{"compound": "baddeleyite-type HfO2", "system": "ruthenium-on-hafnium substitution (RuHf), charge +1, spin 3/2, about C1 symmetry, nucleus: Ru with 6 O at 1.87 to 2.06 Å, part of the defect and with the most spin", "method": "hybrid DFT (HSE06)", "remark": "transition-metal guests' couplings missed their lab check; the orbital term is left out, and may be large", "¹⁰¹Ru HFC tensor eigenvalue with the smallest absolute value [MHz]": 64.3, "intermediate-magnitude principal value of the ¹⁰¹Ru hyperfine tensor [MHz]": 69.8, "largest-magnitude principal value of the ¹⁰¹Ru hyperfine tensor [MHz]": 72.2, "core-polarization part of the isotropic ¹⁰¹Ru hyperfine coupling [MHz]": 21.0}